According to r2SCAN+rVV10, cubic Cs3TeF in Pm-3m has a mean Bader charge (Cs) of 0.79 e, a mean Bader charge (Te) of -1.47 e and a mean Bader charge (F) of -0.89 e. According to r²SCAN, monoclinic Sr2PtZn in P21/m has a mean Bader charge (Sr) of 1.28 e, a mean Bader charge (Pt) of -1.92 e and a mean Bader charge (Zn) of -0.65 e. At the r²SCAN level, YGG (Y3Ga5O12) shows a mean Bader charge (Y) of 2.28 e, a mean Bader charge (Ga) of 1.95 e and a mean Bader charge (O) of -1.38 e. According to r2SCAN+rVV10, monoclinic La6SnBi2Te3 in C2/m has a mean Bader charge (La) of 1.54 e, a mean Bader charge (Sn) of -1.82 e, a mean Bader charge (Bi) of -1.61 e and a mean Bader charge (Te) of -1.39 e. According to r2SCAN+rVV10, monoclinic Zn3PAt3 in Pm has a mean Bader charge (Zn) of 0.65 e, a mean Bader charge (P) of -0.85 e and a mean Bader charge (At) of -0.37 e. At the r²SCAN level, orthorhombic UReC2 in Pnma shows a mean Bader charge (U) of 1.89 e, a mean Bader charge (Re) of 1.02 e and a mean Bader charge (C) of -1.45 e. According to r2SCAN+rVV10, tetragonal Rb2GeI2Cl2 in I4/mmm has a mean Bader charge (Rb) of 0.85 e, a mean Bader charge (Ge) of 1.03 e, a mean Bader charge (I) of -0.66 e and a mean Bader charge (Cl) of -0.70 e. At the r²SCAN level, rhombohedral Mg2Zn17 in R-3m shows a mean Bader charge (Mg) of 1.61 e and a mean Bader charge (Zn) of -0.19 e. According to r²SCAN, normal spinel Mg2TiO4 in Fd-3m has a mean Bader charge (Mg) of 1.75 e, a mean Bader charge (Ti) of 2.26 e and a mean Bader charge (O) of -1.44 e. At the r²SCAN level, orthorhombic Ca2ZnHfS5 in Cmc21 shows a mean Bader charge (Ca) of 1.55 e, a mean Bader charge (Zn) of 0.93 e, a mean Bader charge (Hf) of 2.27 e and a mean Bader charge (S) of -1.26 e. At the r2SCAN+rVV10 level, C4H10N2 in P21/c shows a mean Bader charge (C) of 0.36 e, a mean Bader charge (H) of 0.08 e and a mean Bader charge (N) of -1.13 e. At the r²SCAN level, orthorhombic CuAuIn2S4 in Fmm2 shows a mean Bader charge (Cu) of 0.54 e, a mean Bader charge (Au) of 0.09 e, a mean Bader charge (In) of 1.32 e and a mean Bader charge (S) of -0.82 e. According to r²SCAN, AuPb2 in I4/mcm has a mean Bader charge (Au) of -0.59 e and a mean Bader charge (Pb) of 0.29 e. At the r2SCAN+rVV10 level, monoclinic SnPO3F in P21/c shows a mean Bader charge (Sn) of 1.54 e, a mean Bader charge (P) of 3.90 e, a mean Bader charge (O) of -1.53 e and a mean Bader charge (F) of -0.85 e. At the r²SCAN level, tetragonal Nb6VRu in I4/mmm shows a mean Bader charge (Nb) of 0.20 e, a mean Bader charge (V) of 0.35 e and a mean Bader charge (Ru) of -1.55 e. According to r2SCAN+rVV10, Li3CmTe3 in R-3 has a mean Bader charge (Li) of 0.88 e, a mean Bader charge (Cm) of 1.66 e and a mean Bader charge (Te) of -1.43 e. At the r2SCAN+rVV10 level, monoclinic Nb2RhTe6 in C2/m shows a mean Bader charge (Rh) of -0.18 e, a mean Bader charge (Nb) of 1.10 e and a mean Bader charge (Te) of -0.34 e. At the r²SCAN level, monoclinic Hf3RhGe3 in C2/m shows a mean Bader charge (Hf) of 1.48 e, a mean Bader charge (Rh) of -1.15 e and a mean Bader charge (Ge) of -1.10 e. At the r²SCAN level, tetragonal Eu2Cu6P5 in I4/mmm shows a mean Bader charge (Eu) of 1.36 e, a mean Bader charge (Cu) of 0.23 e and a mean Bader charge (P) of -0.83 e. At the r²SCAN level, tetragonal YNiRh2B in P4/mmm shows a mean Bader charge (Y) of 1.74 e, a mean Bader charge (Ni) of -0.19 e, a mean Bader charge (Rh) of -0.68 e and a mean Bader charge (B) of -0.19 e. According to r2SCAN+rVV10, RbNaGa2Cl8 in R-3 has a mean Bader charge (Rb) of 0.89 e, a mean Bader charge (Na) of 0.89 e, a mean Bader charge (Ga) of 1.65 e and a mean Bader charge (Cl) of -0.64 e. At the r²SCAN level, orthorhombic ThCo2GeC in Cmcm shows a mean Bader charge (Th) of 1.98 e, a mean Bader charge (Co) of -0.03 e, a mean Bader charge (Ge) of -0.52 e and a mean Bader charge (C) of -1.40 e. According to r2SCAN+rVV10, C9H8O in P21/c has a mean Bader charge (C) of 0.08 e, a mean Bader charge (H) of 0.06 e and a mean Bader charge (O) of -1.19 e. At the r²SCAN level, YVSn in P4/nmm shows a mean Bader charge (Y) of 1.54 e, a mean Bader charge (V) of 0.43 e and a mean Bader charge (Sn) of -1.97 e.